Calculated properties

At the level of a mean-field microkinetic model on optB88-vdW//rev-vdW-DF2 (worse than guessing on published processes), W thermal ALD on W(110) with WCl₅ as the precursor and CH₃CH₂OH as the co-reactant (doses: 10 Pa for 2 s then 100 Pa for 10 s, with 5 s purges) (remark: this model missed its lab check; no growth of W, with solid WCl2 favoured; that may be false, as this functional puts deposition too far uphill) shows a net W growth per cycle (300 °C) of 0.00 atoms/nm².